Computed values

The band of the O-H stretch of OH bonded to Mg and Si (one mode per cell) at the reacting site after the step Mg-O-H* + HfCl4 → Mg-O-HfCl3* + HCl (earlier: MgCp2 binds at O-H and loses Cp as CpH, then H2O replaces the grafted group's Cp with OH, releasing CpH) on α-cristobalite SiO2(101) with 4.9 single silanols per nm² (1.6 nm² cell) was studied in rev-vdW-DF2 (remark: the product may have lower forms), where its average bond length for the stretching mode equals 0.978 Å.